Simulation summary

electron-induced loss of a singly charged fluorine cation from gas-phase MoF2Cl4 leaving neutral MoFCl4 and 2 free electrons; PBE0-D3(BJ)//ωB97X-D3(BJ) (remark: not checked against measurements); 0 K thermochemical threshold energy 20.24 eV
CF3⁻ formation from gaseous B(CF3)Cl2 by electron-induced ion-pair dissociation, leaving BCl2⁺; CCSD(T)//ωB97X-D3(BJ) (remark: not checked against measurements); 0 K thermochemical threshold energy 9.89 eV
gas-phase ion-pair formation e⁻ + SnMe2(OH) → SnMe2⁺ + OH⁻ + e⁻; CCSD(T)//ωB97X-D3(BJ) (remark: not checked against measurements); 0 K thermochemical threshold energy 8.82 eV
O⁻ + RhO2⁺ ion-pair channel of gas-phase RhO3 under electron impact; ωB97M-V//ωB97X-D3(BJ) (remark: not checked against measurements; spin-contaminated); 0 K thermochemical threshold energy 11.34 eV
dissociative electron attachment to gas-phase ZrClI yielding I⁻ and ZrCl; ωB97M-V//ωB97X-D3(BJ) (remark: not checked against measurements; a ground state's spin is unsure); 0 K thermochemical threshold energy 0.89 eV
dissociative electron ionisation of an isolated LaFCl2 molecule into LaFCl⁺, atomic chlorine and 2 outgoing electrons; r²SCAN-D4//ωB97X-D3(BJ) (remark: not checked against measurements); 0 K thermochemical threshold energy 11.08 eV
gas-phase ion-pair formation e⁻ + n-Si4H10 → SiH3SiH2SiH2⁺ + SiH3⁻ + e⁻, parent molecule: tetrasilane; r²SCAN-D4//ωB97X-D3(BJ) (remark: not checked against measurements); 0 K thermochemical threshold energy 8.62 eV
gas-phase dissociative electron attachment e⁻ + GaH3(NHMe2) → GaH3⁻ + HNMe2; B2GP-PLYP-D3(BJ)//ωB97X-D3(BJ) (remark: not checked against measurements); 0 K thermochemical threshold energy 0.87 eV